First-principles data

Crystal	Space group	Case	Method	Mean atomic volume [Å3/atom]
scandium hafnium nitride ScHfN	P-6m2, hexagonal	pressure: 5 GPa	PET-MAD-S 1.6 (machine-learned potential)	14.7